Calculated properties

Calculations on the (010) 180° DW in polar Pca21-phase HfO2 (with the tetragonal pattern reversed and the polar layers in register, which is locally Pbca, strained across the polar axis by -3% along a and 0% along b) with r²SCAN+rVV10 (remark: not checked against measurements) yield a wall energy of -59.8 mJ/m², a barrier for the whole wall to move one step (with oxygen crossing the cation plane) of 251.1 mJ/m², a field that removes the barrier for the whole wall to move at 0 K (with oxygen crossing the cation plane) of 16 MV/cm, a change in polarization across the wall (with oxygen crossing the cation plane) of 135.3 μC/cm² and an expansion across the wall of -2 pm.